[PBEsol] orthorhombic YRhO3 (210) surface [Pnma]: γ_surf = 1.87 J m⁻²
[r2SCAN+rVV10] pyrite-type MgSe2 [Pa-3], (100) surface: γ_surf = 0.52 J m⁻²
[r2SCAN] orthorhombic Sc2Au (100) surface [Pnma]: γ_surf = 1.47 J m⁻²
[r2SCAN] orthorhombic SmTiCo11 (110) surface [Imm2]: γ_surf = 2.22 J m⁻²
[r2SCAN] orthorhombic CuPtAsSe2 (130) surface [Cmc2_1]: γ_surf = 0.62 J m⁻²
[r2SCAN+rVV10] BeGeP2 [I-42d], (111) surface (remark: may be polar): γ_surf = 1.45 J m⁻²
[r2SCAN] LaAu4Zn6 [P-6m2], (20-21) surface: γ_surf = 0.97 J m⁻²
[r2SCAN] Ta3WRu [Cmcm], (100) surface: γ_surf = 3.06 J m⁻²
[r2SCAN] orthorhombic NaPt2Ga4 (100) surface [Pnma]: γ_surf = 0.78 J m⁻²
[r2SCAN] Hf3ZrN2 [Pm], (011) surface: γ_surf = 2.68 J m⁻²
[r2SCAN] tetragonal Ba8Sr8Ti15GeO48 (112) surface [I4mm]: γ_surf = 1.47 J m⁻²
[r2SCAN+rVV10] monoclinic BeSnAsP (100) surface [Cc] (remark: may be polar): γ_surf = 1.08 J m⁻²
[r2SCAN+rVV10] orthorhombic Lu2Ni2Al (001) surface [Immm], spin-paired calculation: γ_surf = 1.64 J m⁻²
[r2SCAN] rhombohedral Mg2Ir3Si (20-25) surface [R-3m]: γ_surf = 1.84 J m⁻²
[r2SCAN] TiV4W [F-43m], (331) surface: γ_surf = 2.85 J m⁻²
[r2SCAN] Tb3ThN4 [Cmmm], (010) surface: γ_surf = 1.13 J m⁻²
[r2SCAN+rVV10] tetragonal Hg2Cd2ZnSe5 (100) surface [I-4m2]: γ_surf = 0.41 J m⁻²
[r2SCAN] GeAs4Te7 [P-3m1], (10-12) surface (remark: may be polar): γ_surf = 0.20 J m⁻²
[r2SCAN] tetragonal Sc2ZrBC3 (001) surface [P4/mmm]: γ_surf = 1.93 J m⁻²
[r2SCAN+rVV10] tetragonal BeSnSb2 (112) surface [I-42d] (remark: may be polar): γ_surf = 0.78 J m⁻²
[r2SCAN+U+rVV10] triclinic CuGeO3 (12-1) surface [P-1]: γ_surf = 1.31 J m⁻²
[r2SCAN] cubic ScNi4Au (100) surface [F-43m]: γ_surf = 2.11 J m⁻²
[r2SCAN] Sc5SbSe4 [R-3m], (10-17) surface: γ_surf = 0.62 J m⁻²
[r2SCAN] tetragonal AgCdGaSe3 (106) surface [I-42d]: γ_surf = 0.40 J m⁻²